At the r²SCAN with hybrid band edges level, 1L-WS2 covered by amorphous Si0.8Sc0.2O1.63N0.18 (remark: a learned potential made the glass; this method failed its lab check) shows a conduction band offset (Si0.8Sc0.2O1.63N0.18 relative to WS2) of 2.322 eV and a valence band offset (hole barrier) of 3.002 eV.
According to r2SCAN, InBi deposited on c-BN(001) has an interface energy E_int of 4.71 J/m^2.
According to r²SCAN+rVV10, a film of ZrSiO4(110) [I41/amd] on W(110) [Im-3m] (remark: this method missed its lab check) has a static relative permittivity of the film normal to the interface of 12.4.
According to r²SCAN+rVV10, a film of AgAlSe2(101) [I-42d] on BaTiO3(010) [Amm2] has a W_sep of 1.23 J/m^2, a closest atomic contact across the interface of 1.77 Å and an interface dipole (ID) of 1.95 eV.
At the r²SCAN with HSE06 band edges level, PdSb deposited on 4H-SiC(000-1) (remark: this method failed its lab check) shows an electron injection barrier of 1.19 eV and a hole injection barrier of 1.94 eV.
According to r²SCAN+rVV10, a film of RuAl(100) [Pm-3m] on SrAu2O4(101) [I41/a] has a closest atomic contact across the interface of 1.72 Å and an interface dipole (ID) of -1.17 eV.
According to r²SCAN with hybrid band edges, GaN covered by amorphous Al0.8Ge0.2O1.16N0.29 (remark: a learned potential made the glass; this method failed a lab check: barrier for electrons) has a conduction band offset (Al0.8Ge0.2O1.16N0.29 relative to GaN) of 1.801 eV.
At the r²SCAN+rVV10 level, a film of GaP(110) [F-43m] on BaCu2O2(001) [I41/amd] shows a W_sep of 1.09 J/m^2, a closest atomic contact across the interface of 1.89 Å and an interface dipole (ID) of 1.46 eV.